First-principles data

rhombohedral Cs2O(10-14) grown on tetragonal Ga2AsP(112) [zincblende (110)] by r²SCAN+rVV10 with HSE06 band edges → barrier height for holes going from the film to the substrate 0.404 eV, barrier height for electrons going from the substrate to the film 0.912 eV
cubic NaCl(100) grown on orthorhombic Ca3Ti2O7(100) by r²SCAN+rVV10 with HSE06 band edges → barrier height for holes going from the film to the substrate -1.33 eV, barrier height for electrons going from the substrate to the film 1.33 eV
orthorhombic Cu2MgSiSe4(110) grown on cubic ZrO2(111) by r²SCAN+rVV10 with HSE06 band edges → barrier height for holes going from the film to the substrate 2.71 eV, barrier height for electrons going from the substrate to the film -0.167 eV
hexagonal GaN(0001)A grown on hexagonal MoS2(0001) by r²SCAN+rVV10 with HSE06 band edges → barrier height for holes going from the film to the substrate -1.88 eV, barrier height for electrons going from the substrate to the film -0.126 eV
rhombohedral RbTbS2(10-14) grown on cubic Mg2Si(110), fit 2 by r²SCAN+rVV10 with HSE06 band edges (remark: 4f levels left out) → barrier height for holes going from the film to the substrate -2.50 eV, barrier height for electrons going from the substrate to the film 0.0897 eV
tetragonal SrZnF4(001) grown on cubic GaAs(100) by r²SCAN+rVV10 with HSE06 band edges → barrier height for holes going from the film to the substrate -6.74 eV, barrier height for electrons going from the substrate to the film -0.390 eV
orthorhombic Ag2SeO4(011) grown on cubic InP(110) by r²SCAN+rVV10 with HSE06 band edges → barrier height for holes going from the film to the substrate -1.46 eV, barrier height for electrons going from the substrate to the film -0.810 eV
trigonal GeO2(10-11) grown on monoclinic LiTa3O8(110) by r²SCAN+rVV10 with HSE06 band edges → barrier height for holes going from the film to the substrate -0.355 eV, barrier height for electrons going from the substrate to the film 0.172 eV
tetragonal CuAlS2(110) grown on cubic Y2O3(110) by r²SCAN+rVV10 with HSE06 band edges → barrier height for holes going from the film to the substrate 2.89 eV, barrier height for electrons going from the substrate to the film 0.344 eV
rhombohedral IrF3(10-14) grown on cubic GaAs(110) by r²SCAN+rVV10 with HSE06 band edges → barrier height for holes going from the film to the substrate -0.366 eV, barrier height for electrons going from the substrate to the film 1.56 eV
tetragonal LaOF(100) grown on trigonal SiO2(01-11) by r²SCAN+rVV10 with HSE06 band edges → barrier height for holes going from the film to the substrate 1.57 eV, barrier height for electrons going from the substrate to the film 0.102 eV
cubic Xe(100) grown on tetragonal InGaAs2(100) [zincblende (110)] by r²SCAN+rVV10 with HSE06 band edges → barrier height for holes going from the film to the substrate -3.19 eV, barrier height for electrons going from the substrate to the film 3.22 eV
tetragonal ZnGeAs2(110) grown on cubic CsCl(110) by r²SCAN+rVV10 with HSE06 band edges → barrier height for holes going from the film to the substrate 1.72 eV, barrier height for electrons going from the substrate to the film -3.84 eV
cubic La2O3(110) grown on cubic HgF2(110) by r²SCAN+rVV10 with HSE06 band edges → barrier height for holes going from the film to the substrate 1.55 eV, barrier height for electrons going from the substrate to the film 3.98 eV
R3c BaB2O4(11-20) on R-3m Sb2Te2Se(0001) by r²SCAN+rVV10 with HSE06 band edges → barrier height for holes going from the film to the substrate -2.53 eV, barrier height for electrons going from the substrate to the film 3.98 eV
F-43m InAs(110) on Fd-3m C(110), fit 2 by r²SCAN+rVV10 with HSE06 band edges → barrier height for holes going from the film to the substrate 0.0735 eV, barrier height for electrons going from the substrate to the film -4.94 eV
tetragonal Mg2NF(001) grown on cubic BaZrO3(100) by r²SCAN+rVV10 with HSE06 band edges → barrier height for holes going from the film to the substrate 1.00 eV, barrier height for electrons going from the substrate to the film -0.00664 eV
C2/c SrGeO3(10-1) on R-3m Bi2GeTe4(0001) by r²SCAN+rVV10 with HSE06 band edges → barrier height for holes going from the film to the substrate -2.96 eV, barrier height for electrons going from the substrate to the film 1.97 eV
P42/mnm SnO2(100) on R-3c Al2O3(01-12), fit 2 by r²SCAN+rVV10 with HSE06 band edges → barrier height for holes going from the film to the substrate 0.765 eV, barrier height for electrons going from the substrate to the film -4.58 eV
cubic CdTe(110) grown on rhombohedral KErTe2(10-14) by r²SCAN+rVV10 with HSE06 band edges (remark: 4f levels left out) → barrier height for holes going from the film to the substrate -0.435 eV, barrier height for electrons going from the substrate to the film -0.790 eV
orthorhombic Si2CN4(100) grown on cubic CsPbF3(100), fit 2 by r²SCAN+rVV10 with HSE06 band edges → barrier height for holes going from the film to the substrate -0.690 eV, barrier height for electrons going from the substrate to the film 2.32 eV
monoclinic NdS2(100) grown on cubic SrTiO3(100) by r²SCAN+rVV10 with HSE06 band edges (remark: 4f levels left out) → barrier height for holes going from the film to the substrate 0.819 eV, barrier height for electrons going from the substrate to the film -1.50 eV
monoclinic Ga2Se3(010) grown on tetragonal CuGaS2(110) by r²SCAN+rVV10 with HSE06 band edges → barrier height for holes going from the film to the substrate -0.374 eV, barrier height for electrons going from the substrate to the film -0.502 eV
cubic CsCl(110) grown on monoclinic ZrS3(001) by r²SCAN+rVV10 with HSE06 band edges → barrier height for holes going from the film to the substrate -0.136 eV, barrier height for electrons going from the substrate to the film 4.49 eV
Ibam Na3AgO2(001) on Fd-3m Si(100) by r²SCAN+rVV10 with HSE06 band edges → barrier height for holes going from the film to the substrate -0.731 eV, barrier height for electrons going from the substrate to the film 0.448 eV
orthorhombic RuGa2(111) grown on trigonal Mg3Nb6O11(10-10) by r²SCAN+rVV10 with HSE06 band edges → barrier height for holes going from the film to the substrate 0.784 eV, barrier height for electrons going from the substrate to the film 0.192 eV
hexagonal CdSe(10-10) grown on tetragonal GeO2(100) by r²SCAN+rVV10 with HSE06 band edges → barrier height for holes going from the film to the substrate 2.66 eV, barrier height for electrons going from the substrate to the film 0.368 eV
P21/c XeF4(10-2) on Amm2 BaTiO3(010) by r²SCAN+rVV10 with HSE06 band edges → barrier height for holes going from the film to the substrate -0.777 eV, barrier height for electrons going from the substrate to the film 0.355 eV
Pa-3 SrN2O6(110) on Fm-3m KF(100), fit 2 by r²SCAN+rVV10 with HSE06 band edges → barrier height for holes going from the film to the substrate -0.0519 eV, barrier height for electrons going from the substrate to the film -2.67 eV
tetragonal MgH2(100) grown on cubic Ge(100) by r²SCAN+rVV10 with HSE06 band edges → barrier height for holes going from the film to the substrate -3.39 eV, barrier height for electrons going from the substrate to the film 0.821 eV
cubic GeTe(111) grown on rhombohedral Bi2Te2S(0001) by r²SCAN+rVV10 with HSE06 band edges → barrier height for holes going from the film to the substrate 1.07 eV, barrier height for electrons going from the substrate to the film 1.12 eV
cubic CdF2(110) grown on rhombohedral GeTe(11-20), fit 2 by r²SCAN+rVV10 with HSE06 band edges → barrier height for holes going from the film to the substrate -5.23 eV, barrier height for electrons going from the substrate to the film -0.712 eV